First-principles data

YZn17Al (R3m, rhombohedral); DFT (r2SCAN); real part of the dielectric function at 633 nm -14; imaginary part of the relative permittivity at 633 nm 38
Mg4Ag3In (P4/mmm); DFT (r2SCAN); real part of the dielectric function at 633 nm -29; imaginary part of the relative permittivity at 633 nm 20